Calculations on a B substitutional adjacent to a Pt substitutional in diamond cubic silicon (space group Fd3̄m) (charge 0, spin 1/2, about C3v symmetry, nucleus: Si with 4 Si at 2.35 to 2.40 Å, 3.64 Å from the atom with the most spin, mean of 3 alike) with r2SCAN on HSE06 geometries (remark: the isotropic part lacks core polarization) yield a Fermi-contact hyperfine coupling a for silicon-29 of -36.1 MHz and an axial spin-dipolar term b of the ²⁹Si A-tensor (A∥ = a_iso + 2b) of -5.72 MHz.